At the r²SCAN+rVV10 level, C4H4N2O3 (space group P21/c) shows a me* (DOS) of 6.8 m₀, a conduction band effective density of states Nc at 300 K of 4.4e+20 cm⁻³, a CB1–CB2 separation of 0.00 eV, a valence-band hole effective mass of 6.9 m₀, a DOS effective mass m*_DOS (holes) of 14 m₀ and an effective valence band density of states (300 K) of 1.3e+21 cm⁻³.

According to r²SCAN+rVV10, CsKThBr₆ (space group P-31c) has a me* (DOS) of 29 m₀, a conduction band effective density of states Nc at 300 K of 4e+21 cm⁻³, a CB1–CB2 separation of 0.00 eV, a valence-band hole effective mass of 11 m₀, a DOS effective mass m*_DOS (holes) of 13 m₀ and an effective valence band density of states (300 K) of 1.2e+21 cm⁻³.

At the r²SCAN+rVV10 level, C₁₁H₁₃N₅O₄ (space group P2₁) shows a me* (DOS) of 6.8 m₀, a conduction band effective density of states Nc at 300 K of 4.5e+20 cm⁻³, a CB1–CB2 separation of 0.00 eV, a valence-band hole effective mass of 9.5 m₀, a DOS effective mass m*_DOS (holes) of 7.3 m₀ and an effective valence band density of states (300 K) of 5e+20 cm⁻³.

At the DFT (r2SCAN) level, Sm₆RuO₁₂ (space group R-3) shows a me* (DOS) of 5.9 m₀, a conduction band effective density of states Nc at 300 K of 3.6e+20 cm⁻³, an energy offset of the next same-spin conduction band of 3.42 eV, a separation between the spin-up and spin-down conduction band minima of 0.73 eV, a valence-band hole effective mass of 4.1 m₀ and a DOS effective mass m*_DOS (holes) of 5.1 m₀.

According to r²SCAN+rVV10, C₁₂H₁₆N₂O₂S (space group P-1) has a me* (DOS) of 4.4 m₀, a conduction band effective density of states Nc at 300 K of 2.3e+20 cm⁻³, a CB1–CB2 separation of 0.08 eV, a valence-band hole effective mass of 3.4 m₀, a DOS effective mass m*_DOS (holes) of 6.0 m₀ and an effective valence band density of states (300 K) of 3.7e+20 cm⁻³.

According to r²SCAN+rVV10, Ba₂SrCa₃Te₆ (space group C2/m) has a me* (DOS) of 0.80 m₀, a conduction band effective density of states Nc at 300 K of 1.8e+19 cm⁻³, a CB1–CB2 separation of 0.46 eV, a valence-band hole effective mass of 0.61 m₀, a DOS effective mass m*_DOS (holes) of 0.66 m₀ and an effective valence band density of states (300 K) of 1.3e+19 cm⁻³.

At the DFT (r2SCAN) level, AuGaS2 (space group R-3m) shows a me* (DOS) of 0.59 m₀, a conduction band effective density of states Nc at 300 K of 1.1e+19 cm⁻³, a CB1–CB2 separation of 2.65 eV, a valence-band hole effective mass of 0.56 m₀, a DOS effective mass m*_DOS (holes) of 2.6 m₀ and an effective valence band density of states (300 K) of 1.1e+20 cm⁻³.

At the r²SCAN+rVV10 level, C₁₅H₉NO₆ (space group P-1) shows a me* (DOS) of 17 m₀, a conduction band effective density of states Nc at 300 K of 1.8e+21 cm⁻³, a CB1–CB2 separation of 0.04 eV, a valence-band hole effective mass of 5.1 m₀, a DOS effective mass m*_DOS (holes) of 5.0 m₀ and an effective valence band density of states (300 K) of 2.8e+20 cm⁻³.

At the r²SCAN+rVV10 level, C₈H₈Br₂CoN₄ (space group I4₁22) shows a me* (DOS) of 21 m₀, a conduction band effective density of states Nc at 300 K of 2.4e+21 cm⁻³, an energy offset of the next same-spin conduction band of 0.51 eV, a DOS effective mass m*_DOS (holes) of 21 m₀, an effective valence band density of states (300 K) of 2.5e+21 cm⁻³ and a VB1–VB2 splitting in the spin channel of the VBM of 0.09 eV.

At the DFT (r2SCAN) level, AgF (space group P63/mmc) shows a me* (DOS) of 0.43 m₀, a conduction band effective density of states Nc at 300 K of 7.2e+18 cm⁻³, a valence-band hole effective mass of 2.0 m₀, a DOS effective mass m*_DOS (holes) of 9.0 m₀, an effective valence band density of states (300 K) of 6.8e+20 cm⁻³ and a valence-band separation Ev1 − Ev2 of 0.00 eV.

At the r²SCAN+rVV10 level, C₉H₃N₃ (space group P2₁) shows a me* (DOS) of 3.1 m₀, a conduction band effective density of states Nc at 300 K of 1.3e+20 cm⁻³, a CB1–CB2 separation of 0.01 eV, a valence-band hole effective mass of 4.8 m₀, a DOS effective mass m*_DOS (holes) of 6.6 m₀ and an effective valence band density of states (300 K) of 4.3e+20 cm⁻³.

At the DFT (r2SCAN) level, Ca₂Ga₂Sn₂O₉ (space group Pbcn) shows a me* (DOS) of 0.35 m₀, a conduction band effective density of states Nc at 300 K of 5.2e+18 cm⁻³, a CB1–CB2 separation of 0.79 eV, a valence-band hole effective mass of 4.1 m₀, a DOS effective mass m*_DOS (holes) of 4.1 m₀ and an effective valence band density of states (300 K) of 2e+20 cm⁻³.

According to DFT (r2SCAN), MgRh₂O₄ (space group Pnma) has a me* (DOS) of 1.6 m₀, a conduction band effective density of states Nc at 300 K of 5.1e+19 cm⁻³, a CB1–CB2 separation of 0.23 eV, a valence-band hole effective mass of 7.8 m₀, a DOS effective mass m*_DOS (holes) of 17 m₀ and an effective valence band density of states (300 K) of 1.8e+21 cm⁻³.

At the r²SCAN+rVV10 level, FrPd₂S₃ (space group R-3m) shows a me* (DOS) of 1.3 m₀, a conduction band effective density of states Nc at 300 K of 3.7e+19 cm⁻³, a CB1–CB2 separation of 0.58 eV, a valence-band hole effective mass of 3.5 m₀, a DOS effective mass m*_DOS (holes) of 12 m₀ and an effective valence band density of states (300 K) of 1e+21 cm⁻³.

At the r²SCAN+rVV10 level, C₆H₆ClNO₂ (space group P2₁/m) shows a me* (DOS) of 2.3 m₀, a conduction band effective density of states Nc at 300 K of 9e+19 cm⁻³, a CB1–CB2 separation of 0.52 eV, a valence-band hole effective mass of 2.8 m₀, a DOS effective mass m*_DOS (holes) of 8.1 m₀ and an effective valence band density of states (300 K) of 5.8e+20 cm⁻³.

At the DFT (r2SCAN) level, Ac2ZrN2S2 (space group I4/mmm) shows a me* (DOS) of 0.95 m₀, a conduction band effective density of states Nc at 300 K of 2.3e+19 cm⁻³, a CB1–CB2 separation of 0.04 eV, a valence-band hole effective mass of 0.48 m₀, a DOS effective mass m*_DOS (holes) of 1.3 m₀ and an effective valence band density of states (300 K) of 3.8e+19 cm⁻³.

At the DFT (r2SCAN) level, ScInWO₆ (space group P-31c) shows a me* (DOS) of 1.9 m₀, a conduction band effective density of states Nc at 300 K of 6.4e+19 cm⁻³, a CB1–CB2 separation of 0.42 eV, a valence-band hole effective mass of 3.8 m₀, a DOS effective mass m*_DOS (holes) of 15 m₀ and an effective valence band density of states (300 K) of 1.5e+21 cm⁻³.

According to r²SCAN+U, CaFe₂(P₂O₇)₂ (space group P-1) has a me* (DOS) of 11 m₀, a conduction band effective density of states Nc at 300 K of 9.4e+20 cm⁻³, an energy offset of the next same-spin conduction band of 0.07 eV, a separation between the spin-up and spin-down conduction band minima of 0.31 eV, a valence-band hole effective mass of 5.2 m₀ and a DOS effective mass m*_DOS (holes) of 7.2 m₀.

At the r²SCAN+rVV10 level, Ba₃Al₂P₄ (space group Pnma) shows a me* (DOS) of 1.1 m₀, a conduction band effective density of states Nc at 300 K of 2.9e+19 cm⁻³, a CB1–CB2 separation of 0.01 eV, a valence-band hole effective mass of 1.4 m₀, a DOS effective mass m*_DOS (holes) of 1.9 m₀ and an effective valence band density of states (300 K) of 6.7e+19 cm⁻³.

At the r²SCAN+rVV10 level, ordered Mg₀.₅Cd₀.₅Se (space group I-42d) shows a me* (DOS) of 0.18 m₀, a conduction band effective density of states Nc at 300 K of 1.9e+18 cm⁻³, a CB1–CB2 separation of 1.44 eV, a valence-band hole effective mass of 1.0 m₀, a DOS effective mass m*_DOS (holes) of 2.4 m₀ and an effective valence band density of states (300 K) of 9.1e+19 cm⁻³.

At the r²SCAN+rVV10 level, Cs2KPaS4 (space group P2/m) shows a me* (DOS) of 12 m₀, a conduction band effective density of states Nc at 300 K of 1.1e+21 cm⁻³, a CB1–CB2 separation of 0.00 eV, a valence-band hole effective mass of 1.4 m₀, a DOS effective mass m*_DOS (holes) of 1.4 m₀ and an effective valence band density of states (300 K) of 4e+19 cm⁻³.

At the r²SCAN+U level, Na₂TlMoF₆ (space group P2₁/c) shows a me* (DOS) of 0.64 m₀, a conduction band effective density of states Nc at 300 K of 1.3e+19 cm⁻³, an energy offset of the next same-spin conduction band of 0.03 eV, a separation between the spin-up and spin-down conduction band minima of 0.09 eV, a valence-band hole effective mass of 4.6 m₀ and a DOS effective mass m*_DOS (holes) of 4.6 m₀.

According to r²SCAN+U, KSr₂Cr₂F₁₁ (space group I4/mmm) has a me* (DOS) of 4.0 m₀, a conduction band effective density of states Nc at 300 K of 2e+20 cm⁻³, an energy offset of the next same-spin conduction band of 0.10 eV, a valence-band hole effective mass of 18 m₀, a DOS effective mass m*_DOS (holes) of 14 m₀ and an effective valence band density of states (300 K) of 1.3e+21 cm⁻³.

According to r²SCAN+U+rVV10, Tl₃Mn₂PdCl₉ (space group P-3m1) has a me* (DOS) of 2.4 m₀, a conduction band effective density of states Nc at 300 K of 9.5e+19 cm⁻³, an energy offset of the next same-spin conduction band of 0.68 eV, a valence-band hole effective mass of 8.0 m₀, a DOS effective mass m*_DOS (holes) of 13 m₀ and an effective valence band density of states (300 K) of 1.2e+21 cm⁻³.